DFT results

## GeSe, atomically thin sheet, two layers, parallel, Ge over Se
GGA-PBE results
computed E_g: 1.60 eV